Relaxed structures from a DFT study of H on S's site in Ge4Se3S (P-1)

They can include metastable forms and reference structures, such as a clean host or a free molecule. Learned potentials proposed many of the starting structures, and made any amorphous part.

A periodic cell (Ge32HS7Se24, charge +1), relaxed in r2SCAN+rVV10:
64
Lattice="-11.7588 0.0165 -0.0215 3.5389 -2.9523 -10.8487 -3.7098 -11.5476 0.0072" pbc="T T T"
Ge -5.908 -13.419 -9.562
Ge -11.771 -13.439 -9.519
Ge -6.947 -7.69 -9.544
Ge -1.087 -7.684 -9.527
Ge -4.503 -4.789 -9.466
Ge -9.32 -10.592 -9.448
Ge -3.446 -10.594 -9.436
Ge 1.375 -4.793 -9.428
Se -3.593 -8.044 -9.267
Se -8.398 -13.807 -9.236
Se -2.512 -13.815 -9.222
Se -5.971 -10.899 -9.243
Se -0.081 -10.929 -9.196
Se -9.446 -8.044 -9.249
Se -7.019 -5.157 -9.24
Se -1.146 -5.147 -9.219
S -8.886 -10.934 -7.071
S -3.006 -10.93 -7.067
S -4.068 -5.158 -7.069
S -9.943 -5.142 -7.078
Se -1.753 -2.207 -7.056
Se -6.524 -8 -7.031
Se -0.664 -8.01 -7.031
Se -7.622 -2.247 -7.015
Ge -9.909 -7.551 -6.756
Ge -3.99 -7.587 -6.758
Ge -7.559 -4.78 -6.778
Ge -1.703 -4.737 -6.78
Ge -8.811 -13.351 -6.731
Ge -2.934 -13.355 -6.716
Ge -6.498 -10.554 -6.747
Ge -0.617 -10.559 -6.713
Ge -7.884 -6.984 -4.334
Ge -10.285 -9.74 -4.172
Ge -5.326 -4.053 -4.208
Ge -0.26 -3.965 -4.213
Ge -3.05 -1.17 -4.16
Ge -4.405 -9.732 -4.129
Ge -2.182 -7 -4.137
Se -11.463 -6.385 -3.921
Ge -8.936 -1.483 -3.914
Se -10.229 -12.289 -3.813
Se -4.283 -12.253 -3.817
S -7.88 -9.373 -3.844
S -2.021 -9.386 -3.794
Se -5.38 -6.553 -3.849
S -2.857 -3.634 -3.762
H -8.588 -3.053 -3.112
Se -8.42 -6.3 -1.867
Se -10.794 -9.25 -1.701
Se -11.748 -3.552 -1.694
Se -5.831 -3.598 -1.702
Se -3.52 -0.676 -1.663
Se -4.916 -9.361 -1.633
Se -2.493 -6.505 -1.598
Se -9.429 -0.623 -1.586
Ge -7.43 -9.682 -1.458
Ge -13.298 -9.615 -1.442
Ge -10.895 -6.7 -1.429
Ge -8.331 -3.823 -1.428
Ge -5.006 -6.84 -1.3
Ge -2.509 -3.989 -1.287
Ge -5.982 -1.074 -1.335
Ge -0.167 -1.042 -1.295

A periodic cell (Ge32HS7Se24, charge -1), relaxed in r2SCAN+rVV10 with forces of up to 0.26 eV/Å left:
64
Lattice="-11.7588 0.0165 -0.0215 3.5389 -2.9523 -10.8487 -3.7098 -11.5476 0.0072" pbc="T T T"
Ge -6.936 -7.671 -9.592
Ge -11.745 -13.455 -9.512
Ge -5.864 -13.436 -9.498
Ge -9.299 -10.581 -9.452
Ge -1.084 -7.682 -9.489
Ge -4.53 -4.798 -9.497
Ge -3.402 -10.579 -9.374
Ge 1.358 -4.816 -9.405
Se -9.447 -8.048 -9.252
Se -7.05 -5.145 -9.263
Se -8.37 -13.792 -9.224
Se -2.476 -13.833 -9.162
Se -5.927 -10.902 -9.204
Se -0.055 -10.943 -9.178
Se -3.579 -8.048 -9.187
Se -1.151 -5.156 -9.158
S -8.848 -10.927 -7.069
S -9.923 -5.171 -7.061
S -4.133 -5.128 -7.081
S -2.954 -10.946 -7.006
Se -6.541 -7.967 -7.049
Se -0.625 -8.041 -6.992
Se -7.594 -2.243 -7.014
Se -1.744 -2.209 -6.996
Ge -7.528 -4.8 -6.764
Ge -8.78 -13.348 -6.722
Ge -12.318 -10.572 -6.69
Ge -6.475 -10.508 -6.714
Ge -9.862 -7.589 -6.739
Ge -4.037 -7.521 -6.695
Ge -1.742 -4.745 -6.665
Ge 0.795 -1.828 -6.629
Ge -7.921 -6.847 -4.182
Ge 0.237 -4.014 -4.21
Ge -6.833 -12.629 -4.103
Ge -10.222 -9.736 -4.135
Ge -4.351 -9.717 -4.124
Ge -2.091 -6.941 -4.135
Ge -5.567 -3.839 -3.962
Se -11.369 -6.512 -3.89
H -9.922 -3.92 -3.922
Se -10.099 -12.256 -3.79
Se -4.277 -12.242 -3.833
S -7.837 -9.281 -3.81
S -1.969 -9.342 -3.796
Se -5.426 -6.412 -3.812
S -3.152 -3.497 -3.784
Ge -8.72 -1.902 -3.817
Se -8.39 -6.196 -1.781
Se -10.739 -9.277 -1.66
Se -11.898 -3.546 -1.718
Se -9.416 -0.639 -1.656
Se -4.873 -9.298 -1.636
Se -2.503 -6.411 -1.627
Ge -8.444 -3.553 -1.626
Se -3.475 -0.578 -1.598
Ge -13.254 -9.651 -1.464
Se -5.92 -3.496 -1.473
Ge -7.389 -9.587 -1.439
Ge -10.836 -6.713 -1.408
Ge -2.647 -3.864 -1.43
Ge -4.992 -6.781 -1.318
Ge -0.148 -1.044 -1.341
Ge -5.964 -0.949 -1.304

A periodic cell (Ge32HS7Se24, atomic moments summing to 0.5 μB), relaxed in r2SCAN+rVV10 with forces of up to 0.16 eV/Å left:
64
Lattice="-11.7588 0.0165 -0.0215 3.5389 -2.9523 -10.8487 -3.7098 -11.5476 0.0072" pbc="T T T"
Ge -11.754 -13.429 -9.483
Ge -5.868 -13.425 -9.491
Ge -6.948 -7.672 -9.529
Ge -1.105 -7.659 -9.524
Ge -9.316 -10.57 -9.419
Ge -3.427 -10.558 -9.392
Ge -4.506 -4.79 -9.421
Ge 1.356 -4.788 -9.416
Se -8.366 -13.801 -9.186
Se -2.494 -13.808 -9.177
Se -5.947 -10.894 -9.199
Se -0.073 -10.921 -9.158
Se -9.452 -8.03 -9.23
Se -3.602 -8.019 -9.222
Se -7.036 -5.136 -9.22
Se -1.166 -5.13 -9.21
S -9.937 -5.146 -7.057
S -8.868 -10.918 -7.048
S -2.996 -10.913 -7.023
Se -6.534 -7.98 -7.01
Se -0.656 -7.996 -7.012
S -4.092 -5.134 -7.042
Se -7.61 -2.232 -6.98
Se -1.733 -2.208 -6.985
Ge -8.798 -13.333 -6.69
Ge -2.921 -13.342 -6.656
Ge -12.374 -10.52 -6.687
Ge -6.486 -10.526 -6.708
Ge -9.896 -7.561 -6.729
Ge -4.01 -7.556 -6.715
Ge -7.547 -4.779 -6.747
Ge -1.696 -4.754 -6.706
Ge -7.896 -6.901 -4.222
Ge -11.291 -4.066 -4.202
Ge -10.25 -9.664 -4.097
Ge -4.373 -9.735 -4.109
Ge -2.112 -6.94 -4.135
Ge -5.421 -3.918 -4.109
Ge -3.072 -1.135 -4.134
Se -11.374 -6.547 -3.877
Ge -8.81 -1.402 -3.9
Se -4.263 -12.262 -3.814
Se -10.145 -12.186 -3.785
S -7.856 -9.299 -3.794
S -1.992 -9.338 -3.78
Se -5.399 -6.47 -3.817
H -9.701 -4.138 -3.755
S -3.035 -3.556 -3.784
Ge -8.622 -3.668 -2.042
Se -8.409 -6.219 -1.765
Se -11.786 -3.575 -1.709
Se -10.762 -9.273 -1.613
Se -4.892 -9.337 -1.617
Se -2.49 -6.442 -1.613
Se -6.017 -3.535 -1.642
Se -9.417 -0.562 -1.572
Se -3.514 -0.637 -1.626
Ge -13.29 -9.568 -1.422
Ge -7.408 -9.649 -1.421
Ge -10.86 -6.725 -1.379
Ge -2.579 -3.907 -1.424
Ge -4.993 -6.81 -1.303
Ge -0.142 -1.06 -1.318
Ge -5.999 -1.03 -1.284

A periodic cell (Ge32HS7Se24, charge +1), relaxed in r2SCAN+rVV10:
64
Lattice="-11.7588 0.0165 -0.0215 3.5389 -2.9523 -10.8487 -3.7098 -11.5476 0.0072" pbc="T T T"
Ge -5.92 -13.446 -9.566
Ge -0.993 -7.637 -9.554
Ge -11.779 -13.434 -9.532
Ge -3.451 -10.66 -9.49
Ge -6.958 -7.679 -9.487
Ge -9.31 -10.604 -9.434
Ge -4.536 -4.79 -9.422
Ge 1.342 -4.798 -9.425
Se -8.416 -13.828 -9.233
Se -2.527 -13.814 -9.23
Se -5.978 -10.914 -9.242
Se -0.075 -10.93 -9.185
Se -9.432 -8.057 -9.225
Se -3.513 -8.086 -9.238
Se -7.052 -5.153 -9.245
Se -1.167 -5.13 -9.193
S -8.864 -10.952 -7.056
S -3.018 -10.908 -7.112
S -9.957 -5.146 -7.075
Se -1.771 -2.21 -7.054
Se -6.533 -8.003 -6.99
Se -0.647 -8.002 -7.04
S -4.114 -5.132 -7.044
Se -7.655 -2.248 -7.023
Ge -2.969 -13.313 -6.751
Ge -7.577 -4.782 -6.774
Ge -6.473 -10.582 -6.727
Ge -0.636 -10.545 -6.705
Ge -9.903 -7.552 -6.712
Ge -1.709 -4.737 -6.698
Ge -5.135 -1.812 -6.705
Ge -4.056 -7.504 -6.603
Ge -12.937 -12.657 -4.18
Ge -10.267 -9.818 -4.172
Ge -7.866 -6.997 -4.236
Ge -3.157 -1.187 -4.167
Ge -4.345 -9.731 -4.126
Ge -1.979 -6.913 -4.129
Ge -5.446 -4.028 -4.136
Ge 0.297 -3.802 -4.11
H -9.805 -2.851 -3.97
Se -10.319 -12.381 -3.859
Se -5.336 -6.579 -3.881
Se -11.222 -6.392 -3.871
Se -4.336 -12.291 -3.836
S -7.86 -9.398 -3.834
S -1.96 -9.343 -3.797
S -3.066 -3.609 -3.806
Se -10.767 -9.365 -1.69
Se -8.303 -6.523 -1.673
Se -11.797 -3.549 -1.658
Se -9.485 -0.721 -1.688
Se -3.605 -0.712 -1.68
Se -4.88 -9.392 -1.644
Se -2.429 -6.479 -1.629
Se -5.886 -3.65 -1.605
Ge -13.278 -9.715 -1.445
Ge -7.422 -9.717 -1.449
Ge -4.935 -6.868 -1.36
Ge -10.808 -6.823 -1.375
Ge -2.583 -3.953 -1.403
Ge -6.103 -1.115 -1.375
Ge -0.216 -1.045 -1.311
Ge -8.179 -4.225 -0.635

A periodic cell (Ge32HS7Se24, charge +1), relaxed in r2SCAN+rVV10 with forces of up to 0.21 eV/Å left:
64
Lattice="-11.7588 0.0165 -0.0215 3.5389 -2.9523 -10.8487 -3.7098 -11.5476 0.0072" pbc="T T T"
Ge -5.908 -13.454 -9.558
Ge -11.796 -13.434 -9.563
Ge -9.332 -10.606 -9.471
Ge -6.977 -7.677 -9.496
Ge -1.041 -7.649 -9.542
Ge -3.443 -10.676 -9.446
Ge -4.561 -4.791 -9.445
Ge 1.327 -4.779 -9.424
Se -8.412 -13.828 -9.265
Se -2.527 -13.807 -9.186
Se -5.974 -10.925 -9.235
Se -0.094 -10.925 -9.231
Se -9.453 -8.055 -9.245
Se -3.55 -8.092 -9.236
Se -7.073 -5.153 -9.245
Se -1.2 -5.126 -9.216
S -8.88 -10.957 -7.088
S -2.997 -10.924 -7.071
S -9.979 -5.134 -7.077
S -4.127 -5.13 -7.051
Se -7.637 -2.237 -7.051
Se -6.579 -7.998 -6.999
Se -0.687 -7.985 -7.048
Se -1.774 -2.215 -7.043
Ge -7.599 -4.762 -6.771
Ge -1.73 -4.741 -6.755
Ge -8.823 -13.368 -6.74
Ge -2.944 -13.322 -6.651
Ge -6.504 -10.577 -6.739
Ge -12.366 -10.533 -6.735
Ge -9.945 -7.537 -6.732
Ge -4.101 -7.506 -6.593
Ge -10.265 -9.797 -4.173
Ge -7.922 -7.001 -4.221
Ge -5.389 -4.068 -4.153
Ge -0.244 -3.992 -4.15
Ge -9.005 -1.224 -4.231
Ge -4.407 -9.75 -4.122
Ge -2.158 -7.008 -4.1
Ge -3.121 -1.2 -4.15
Se -10.217 -12.321 -3.856
Se -5.392 -6.588 -3.862
Se -11.432 -6.422 -3.878
H -8.867 -2.781 -3.883
Se -4.346 -12.28 -3.848
S -7.873 -9.396 -3.817
S -2.031 -9.384 -3.794
S -2.917 -3.659 -3.76
Se -10.814 -9.342 -1.699
Se -8.382 -6.523 -1.688
Se -11.761 -3.574 -1.676
Se -9.446 -0.733 -1.716
Se -3.572 -0.725 -1.656
Se -4.922 -9.408 -1.628
Se -2.486 -6.521 -1.586
Se -5.866 -3.666 -1.644
Ge -13.318 -9.765 -1.443
Ge -7.447 -9.734 -1.422
Ge -10.893 -6.821 -1.368
Ge -6.064 -1.13 -1.371
Ge -4.983 -6.895 -1.299
Ge -2.537 -3.995 -1.287
Ge -0.162 -1.058 -1.341
Ge -8.181 -4.227 -0.675

A periodic cell (Ge32HS7Se24, atomic moments summing to 0.5 μB), relaxed in r2SCAN+rVV10:
64
Lattice="-11.7588 0.0165 -0.0215 3.5389 -2.9523 -10.8487 -3.7098 -11.5476 0.0072" pbc="T T T"
Ge -11.762 -13.387 -9.577
Ge -5.881 -13.41 -9.548
Ge -9.34 -10.549 -9.452
Ge -3.441 -10.547 -9.456
Ge -6.965 -7.651 -9.537
Ge -1.055 -7.635 -9.532
Ge -4.494 -4.763 -9.471
Ge 1.375 -4.773 -9.453
Se -8.382 -13.788 -9.26
Se -2.501 -13.785 -9.261
Se -3.571 -8 -9.256
Se -7.019 -5.111 -9.266
Se -1.15 -5.107 -9.26
Se -5.963 -10.886 -9.228
Se -0.089 -10.897 -9.181
Se -9.464 -8.009 -9.228
S -8.873 -10.901 -7.079
S -3.028 -10.888 -7.075
S -9.921 -5.099 -7.095
S -4.058 -5.116 -7.087
Se -7.617 -2.216 -7.068
Se -1.739 -2.197 -7.054
Se -6.529 -7.959 -7.023
Se -0.663 -7.938 -7.015
Ge -7.53 -4.752 -6.799
Ge -1.66 -4.758 -6.764
Ge -8.814 -13.316 -6.743
Ge -2.928 -13.307 -6.749
Ge -6.492 -10.515 -6.732
Ge -9.905 -7.506 -6.721
Ge -4.009 -7.53 -6.737
Ge -0.663 -10.523 -6.639
Ge -12.746 -12.662 -4.329
Ge -10.256 -9.7 -4.181
Ge -4.372 -9.727 -4.165
Ge -1.99 -6.875 -4.169
Ge -5.401 -3.998 -4.246
Ge -3.122 -1.165 -4.209
Ge -7.893 -6.923 -4.138
Se -10.252 -12.236 -3.926
Se -5.357 -6.526 -3.87
Se -11.21 -6.413 -3.861
Ge -10.713 -3.849 -3.858
Se -4.334 -12.274 -3.845
S -7.86 -9.326 -3.842
S -1.981 -9.305 -3.836
S -3.025 -3.588 -3.848
H -9.247 -4.078 -2.925
Se -6.03 -3.598 -1.773
Se -9.461 -0.662 -1.806
Se -10.785 -9.363 -1.688
Se -4.897 -9.354 -1.669
Se -2.435 -6.443 -1.653
Se -3.613 -0.707 -1.713
Se -8.302 -6.575 -1.597
Se -11.847 -3.513 -1.612
Ge -13.314 -9.684 -1.489
Ge -7.421 -9.727 -1.454
Ge -2.619 -3.911 -1.47
Ge -10.841 -6.859 -1.364
Ge -4.937 -6.827 -1.357
Ge -6.131 -1.069 -1.437
Ge -0.169 -0.997 -1.342
Ge -8.461 -4.113 -1.238

A periodic cell (Ge32HS7Se24, atomic moments summing to 0.5 μB), relaxed in r2SCAN+rVV10 with forces of up to 0.11 eV/Å left:
64
Lattice="-11.7588 0.0165 -0.0215 3.5389 -2.9523 -10.8487 -3.7098 -11.5476 0.0072" pbc="T T T"
Ge -11.785 -13.408 -9.505
Ge -5.91 -13.402 -9.544
Ge -6.972 -7.704 -9.517
Ge -1.104 -7.681 -9.468
Ge -4.49 -4.788 -9.456
Ge -9.37 -10.576 -9.412
Ge -3.471 -10.547 -9.406
Ge 1.363 -4.777 -9.409
Se -7.019 -5.153 -9.273
Se -8.395 -13.801 -9.229
Se -2.518 -13.794 -9.192
Se -5.994 -10.883 -9.221
Se -9.484 -8.03 -9.203
Se -3.622 -8.013 -9.225
Se -1.157 -5.14 -9.202
Se -0.117 -10.921 -9.119
S -9.933 -5.124 -7.063
S -4.081 -5.129 -7.071
S -8.892 -10.931 -7.044
S -3.05 -10.9 -7.027
Se -6.563 -7.987 -7.003
Se -0.707 -7.969 -6.968
Se -7.624 -2.258 -7.009
Se -1.766 -2.194 -7.032
Ge -7.541 -4.803 -6.809
Ge -8.811 -13.35 -6.711
Ge -2.952 -13.32 -6.678
Ge -6.51 -10.541 -6.717
Ge -4.029 -7.555 -6.728
Ge -9.944 -7.528 -6.703
Ge -1.711 -4.733 -6.745
Ge -0.686 -10.542 -6.587
Ge -10.27 -9.722 -4.15
Ge -7.947 -7.014 -4.171
Ge -3.025 -1.243 -4.156
Ge -4.404 -9.7 -4.106
Ge -2.185 -6.904 -4.086
Ge -5.737 -4.063 -4.091
Ge -0.221 -3.852 -4.108
Ge -9.006 -1.25 -4.098
Se -11.46 -6.338 -3.886
H -7.576 -4.284 -3.894
Se -10.243 -12.243 -3.834
Se -4.275 -12.222 -3.792
S -7.879 -9.411 -3.812
S -2.038 -9.306 -3.775
Se -5.465 -6.533 -3.789
S -2.709 -3.64 -3.76
Ge -8.359 -3.871 -2.399
Se -10.808 -9.238 -1.68
Se -8.41 -6.377 -1.716
Se -3.551 -0.7 -1.656
Se -9.427 -0.576 -1.654
Se -4.928 -9.332 -1.608
Se -2.508 -6.456 -1.558
Se -5.967 -3.56 -1.616
Se -11.722 -3.515 -1.597
Ge -7.442 -9.709 -1.437
Ge -13.317 -9.603 -1.423
Ge -10.912 -6.696 -1.402
Ge -2.499 -3.913 -1.32
Ge -6.041 -1.015 -1.348
Ge -0.129 -0.996 -1.266
Ge -5.015 -6.813 -1.246

A periodic cell (Ge32HS7Se24, charge -1), relaxed in r2SCAN+rVV10:
64
Lattice="-11.7588 0.0165 -0.0215 3.5389 -2.9523 -10.8487 -3.7098 -11.5476 0.0072" pbc="T T T"
Ge -6.926 -7.663 -9.604
Ge -11.735 -13.451 -9.522
Ge -5.843 -13.449 -9.501
Ge -9.297 -10.584 -9.459
Ge -1.072 -7.686 -9.501
Ge -4.513 -4.817 -9.5
Ge -3.394 -10.588 -9.388
Ge 1.366 -4.813 -9.412
Se -9.432 -8.048 -9.252
Se -7.034 -5.14 -9.268
Se -8.347 -13.813 -9.231
Se -2.461 -13.83 -9.163
Se -5.917 -10.911 -9.219
Se -0.052 -10.941 -9.192
Se -3.568 -8.054 -9.208
Se -1.146 -5.157 -9.177
S -8.832 -10.932 -7.079
Se -6.539 -7.994 -7.064
S -9.908 -5.174 -7.072
S -4.118 -5.143 -7.094
S -2.952 -10.955 -7.014
Se -0.632 -8.035 -7.001
Se -7.59 -2.256 -7.018
Se -1.73 -2.222 -7
Ge -7.516 -4.805 -6.768
Ge -8.771 -13.35 -6.733
Ge -12.321 -10.565 -6.7
Ge -6.457 -10.528 -6.731
Ge -9.866 -7.591 -6.741
Ge -4.034 -7.539 -6.72
Ge -1.727 -4.759 -6.68
Ge 0.805 -1.833 -6.621
Ge -7.912 -6.86 -4.186
Ge 0.287 -4.06 -4.227
Ge -6.816 -12.647 -4.119
Ge -10.227 -9.728 -4.135
Ge -4.354 -9.732 -4.134
Ge -2.101 -6.952 -4.141
Ge -5.548 -3.847 -3.987
Se -11.384 -6.54 -3.893
H -9.901 -4.001 -3.895
Ge -8.71 -1.816 -3.856
Se -10.096 -12.255 -3.804
Se -4.269 -12.256 -3.84
S -7.841 -9.294 -3.825
S -1.976 -9.349 -3.804
Se -5.418 -6.412 -3.823
S -3.124 -3.513 -3.802
Se -8.404 -6.216 -1.794
Se -10.731 -9.286 -1.656
Se -11.865 -3.565 -1.735
Ge -8.457 -3.542 -1.717
Se -9.414 -0.65 -1.655
Se -4.866 -9.315 -1.639
Se -2.514 -6.415 -1.637
Se -3.478 -0.588 -1.616
Ge -13.25 -9.654 -1.47
Ge -7.383 -9.595 -1.455
Se -5.929 -3.496 -1.501
Ge -10.839 -6.723 -1.407
Ge -2.633 -3.863 -1.448
Ge -5.001 -6.794 -1.326
Ge -0.147 -1.06 -1.346
Ge -5.96 -0.961 -1.311

A periodic cell (Ge32HS7Se24, charge -1), relaxed in r2SCAN+rVV10 with forces of up to 0.14 eV/Å left:
64
Lattice="-11.7588 0.0165 -0.0215 3.5389 -2.9523 -10.8487 -3.7098 -11.5476 0.0072" pbc="T T T"
Ge -11.741 -13.464 -9.553
Ge -6.939 -7.674 -9.633
Ge -5.844 -13.465 -9.525
Ge -9.312 -10.591 -9.485
Ge -1.081 -7.702 -9.53
Ge -4.521 -4.83 -9.515
Ge -3.403 -10.602 -9.414
Ge 1.359 -4.828 -9.432
Se -8.349 -13.826 -9.256
Se -9.445 -8.057 -9.273
Se -7.044 -5.153 -9.286
Se -2.465 -13.844 -9.193
Se -0.064 -10.955 -9.216
Se -5.927 -10.928 -9.247
Se -3.579 -8.068 -9.237
Se -1.153 -5.172 -9.21
S -8.84 -10.947 -7.109
Se -6.549 -8.01 -7.094
S -9.919 -5.182 -7.089
S -4.115 -5.159 -7.116
S -2.957 -10.971 -7.043
Se -0.644 -8.047 -7.028
Se -7.598 -2.268 -7.046
Se -1.736 -2.243 -7.024
Ge -8.778 -13.366 -6.761
Ge -6.465 -10.543 -6.759
Ge -9.88 -7.6 -6.762
Ge -7.527 -4.815 -6.785
Ge -12.329 -10.576 -6.723
Ge -4.041 -7.559 -6.747
Ge -1.721 -4.78 -6.711
Ge 0.801 -1.847 -6.65
Ge -10.232 -9.74 -4.162
Ge -4.36 -9.749 -4.16
Ge -2.124 -6.96 -4.159
Ge -7.931 -6.884 -4.217
Ge 0.287 -4.072 -4.222
Ge -6.816 -12.669 -4.15
Ge -5.556 -3.864 -4.016
Se -4.274 -12.275 -3.865
S -7.846 -9.317 -3.857
Se -11.405 -6.554 -3.913
Se -5.437 -6.431 -3.855
Ge -8.712 -1.781 -3.918
Se -10.098 -12.263 -3.834
S -1.987 -9.359 -3.827
H -9.901 -4.032 -3.844
S -3.129 -3.531 -3.824
Se -8.411 -6.237 -1.826
Ge -8.501 -3.549 -1.814
Se -10.742 -9.307 -1.683
Se -4.879 -9.332 -1.669
Se -2.531 -6.435 -1.654
Se -11.895 -3.58 -1.74
Se -9.417 -0.671 -1.683
Se -3.485 -0.614 -1.646
Ge -13.26 -9.672 -1.495
Ge -7.395 -9.621 -1.487
Ge -2.663 -3.876 -1.469
Se -5.966 -3.513 -1.535
Ge -5.018 -6.812 -1.357
Ge -10.843 -6.749 -1.434
Ge -0.154 -1.073 -1.371
Ge -5.97 -0.987 -1.336

A periodic cell (Ge32HS7Se24, charge +1), relaxed in r2SCAN+rVV10:
64
Lattice="-11.7588 0.0165 -0.0215 3.5389 -2.9523 -10.8487 -3.7098 -11.5476 0.0072" pbc="T T T"
Ge -11.773 -13.43 -9.519
Ge -5.879 -13.431 -9.508
Ge -6.95 -7.65 -9.527
Ge -1.074 -7.651 -9.516
Ge -3.446 -10.558 -9.446
Ge -9.303 -10.546 -9.434
Ge -4.514 -4.773 -9.449
Ge 1.347 -4.792 -9.415
Se -3.58 -8.013 -9.253
Se -8.392 -13.792 -9.223
Se -2.517 -13.81 -9.223
Se -5.958 -10.9 -9.197
Se -0.073 -10.909 -9.22
Se -9.456 -8.012 -9.244
Se -7.039 -5.116 -9.246
Se -1.174 -5.135 -9.216
S -8.886 -10.888 -7.063
S -2.997 -10.905 -7.07
S -9.935 -5.128 -7.069
S -4.087 -5.134 -7.069
Se -6.526 -7.973 -7.01
Se -0.631 -7.996 -6.998
Se -7.645 -2.206 -7.017
Se -1.748 -2.216 -7.009
Ge -0.62 -10.53 -6.775
Ge -4.005 -7.561 -6.75
Ge -7.544 -4.749 -6.782
Ge -8.847 -13.306 -6.72
Ge -2.925 -13.335 -6.713
Ge -6.501 -10.52 -6.712
Ge -9.856 -7.542 -6.746
Ge -1.701 -4.762 -6.733
Ge -5.409 -4.008 -4.283
Ge -12.874 -11.976 -4.192
Ge -1.914 -6.953 -4.195
Ge -7.867 -6.902 -4.16
Ge -3.169 -1.191 -4.165
Ge -4.348 -9.797 -4.144
Ge -10.203 -9.561 -4.132
Se -10.365 -12.084 -3.902
Se -5.355 -6.521 -3.858
Ge -10.95 -3.891 -3.892
Se -4.378 -12.324 -3.81
S -7.815 -9.302 -3.811
Se -11.201 -6.407 -3.801
S -3.043 -3.611 -3.822
S -1.894 -9.493 -3.744
H -9.372 -3.923 -3.08
Se -6.128 -3.536 -1.837
Se -4.869 -9.382 -1.659
Se -2.432 -6.527 -1.687
Se -9.482 -0.714 -1.662
Se -3.662 -0.708 -1.682
Se -10.731 -9.335 -1.613
Se -8.324 -6.478 -1.626
Se -11.906 -3.559 -1.577
Ge -7.403 -9.722 -1.43
Ge -4.935 -6.858 -1.356
Ge -8.568 -4.012 -1.387
Ge -2.66 -3.992 -1.446
Ge -6.187 -1.028 -1.422
Ge -13.236 -9.72 -1.298
Ge -10.823 -6.828 -1.272
Ge -0.245 -1.036 -1.291

A periodic cell (Ge72HS17Se54, charge +1), relaxed in r2SCAN+rVV10:
144
Lattice="7.2487 8.5952 -10.8559 7.1351 8.7137 10.8612 10.3895 -8.62 10.8881" pbc="T T T"
S 5.527 6.396 -7.06
Se 7.842 9.288 -6.975
Ge 7.914 6.737 -6.772
Ge 7.617 4.625 -4.251
Ge 10.088 7.583 -4.11
Se 10.125 5.026 -3.859
S 12.471 7.959 -3.813
Se 9.001 10.772 -3.803
Se 7.064 5.229 -1.791
Se 4.7 2.27 -1.673
Se 10.59 2.159 -1.635
Se 13.013 5.054 -1.618
Se 9.595 7.94 -1.601
Se 11.973 10.84 -1.632
Ge 13.928 1.817 -1.409
Ge 2.188 1.85 -1.425
Ge 8.061 1.873 -1.43
Ge 4.573 4.823 -1.403
Ge 12.937 7.591 -1.443
Ge 7.093 7.734 -1.409
Ge 11.785 13.38 -1.442
Ge 10.495 4.691 -1.346
Ge 9.494 10.475 -1.3
Ge 6.055 1.067 1.34
Ge 11.926 1.065 1.338
Ge 17.825 1.027 1.402
Ge 8.494 3.925 1.421
Ge 14.378 3.906 1.448
Ge 10.88 6.826 1.365
Ge 16.75 6.798 1.389
Ge 15.659 12.578 1.353
Ge 13.313 9.679 1.452
Se 3.549 0.685 1.629
Se 9.42 0.69 1.617
Se 15.314 0.67 1.645
Se 5.967 3.605 1.614
Se 11.846 3.593 1.643
Se 8.362 6.468 1.615
Se 14.24 6.451 1.643
Se 13.151 12.226 1.642
Se 15.58 15.112 1.62
Se 17.733 3.556 1.696
Se 16.662 9.335 1.663
Se 10.786 9.358 1.657
S 4.149 -2.217 3.813
S 10.038 -2.229 3.817
Se 6.473 0.725 3.842
Se 12.342 0.715 3.847
S 3.06 3.547 3.805
S 14.801 3.541 3.814
S 8.932 3.562 3.791
S 7.856 9.331 3.807
S 13.74 9.326 3.821
Se 10.176 12.269 3.848
Se 5.389 6.49 3.851
Se 11.267 6.487 3.866
Se 17.149 6.456 3.886
Se 16.072 12.25 3.863
Ge 6.532 -1.824 4.139
Ge 12.403 -1.827 4.101
Ge 3.128 1.122 4.124
Ge 9.002 1.138 4.111
Ge 14.878 1.112 4.132
Ge 5.452 3.932 4.111
Ge 11.313 3.936 4.13
Ge 7.919 6.904 4.112
Ge 13.797 6.9 4.137
Ge 10.238 9.716 4.142
Ge 12.698 12.684 4.123
Ge 17.185 3.903 4.176
Ge 16.126 9.693 4.153
Ge 6.183 -3.997 6.739
Ge 8.754 -1.09 6.702
Ge 13.876 -1.027 6.686
Ge 5.145 1.799 6.721
Ge 11.069 1.793 6.738
Ge 7.591 4.762 6.72
Ge 9.905 7.578 6.742
Ge 15.785 7.579 6.749
Ge 18.256 10.515 6.736
Ge 12.377 10.568 6.716
Ge 11.932 -4.053 6.778
Ge 19.315 4.726 6.772
Ge 13.452 4.814 6.755
Ge 21.651 7.54 6.764
Se 8.723 -3.603 7.028
Se 14.421 -3.464 6.989
Ge 16.975 1.416 6.968
Se 7.66 2.207 6.998
Se 13.556 2.264 7.038
Se 12.429 8.022 7.015
Se 18.312 7.966 7.026
S 11.24 -0.684 7.109
S 9.975 5.146 7.059
S 21.705 5.113 7.081
S 15.84 5.154 7.075
S 14.769 10.937 7.053
S 20.637 10.896 7.075
H 17.29 -0.161 7.778
Se 8.237 -0.694 9.18
Se 14.107 -0.648 9.203
Se 10.589 2.228 9.224
Se 7.059 5.104 9.21
Se 12.923 5.153 9.242
Se 9.48 8.013 9.234
Se 15.336 8.045 9.238
Se 9.205 -6.459 9.256
Se 11.625 -3.581 9.293
Se 16.441 2.261 9.295
Se 18.802 5.099 9.252
Se 21.22 7.99 9.256
Ge 10.402 4.779 9.427
Ge 16.278 4.812 9.437
Ge 8.091 1.844 9.491
Ge 13.932 1.891 9.546
Ge 6.968 7.637 9.515
Ge 18.713 7.636 9.528
Ge 12.825 7.689 9.519
Ge 9.102 -3.928 9.556
Ge 11.57 -1.045 9.551
Ge 15.39 -1.792 12.245
Ge 14.287 3.992 12.231
Ge 20.171 3.971 12.236
Ge 13.01 -4.718 12.326
Ge 11.938 1.071 12.319
Ge 17.813 1.071 12.324
Ge 22.62 6.842 12.317
Ge 10.861 6.857 12.299
Ge 16.715 6.86 12.298
Se 12.877 -2.164 12.503
Se 15.286 0.746 12.529
Se 11.778 3.617 12.5
Se 17.659 3.618 12.507
Se 14.195 6.531 12.516
Se 20.089 6.516 12.518
S 12.368 0.708 14.685
Se 14.698 3.651 14.73
Ge 12.431 -1.716 14.999
Ge 14.757 1.096 15.015
Ge 17.226 4.046 14.996
Ge 11.354 4.065 14.991
Ge 16.849 1.887 17.623
Se 16.931 -0.652 17.903
S 19.234 2.267 17.954
